DFT (r2SCAN) gives Rb₂K₂SnBi₂ (R3̄m) a mass per unit volume of 3.679 g cm⁻³, an average distance from each atom to its closest neighbor of 3.387 Å, a lattice constant a of 6.266 Å, a lattice parameter c of 31.29 Å and a mean Sn-site bond distance (CN = 2) of 2.891 Å.
DFT (r2SCAN) gives CoRh₂Pd₂ (I4/mmm) a mass per unit volume of 11.41 g cm⁻³, an average distance from each atom to its closest neighbor of 2.625 Å, a lattice constant a of 2.713 Å, a lattice parameter c of 18.89 Å and a mean Rh-site bond distance (CN = 12) of 2.682 Å.